Simulation summary

Mn diffusion along the Σ5 (210)[001] symmetric tilt grain boundary in fcc Ir / r²SCAN (remark: this method missed its lab check) / migration barrier of the Mn_Ir–V_Ir complex in the [001] direction: 1.61 eV / migration barrier of the Mn_Ir–V_Ir complex in the [1-20] direction: 1.78 eV / Em of the Mn interstitial/interstitialcy along [001]: 1.31 eV / Em of the Mn interstitial/interstitialcy along [1-20]: 1.81 eV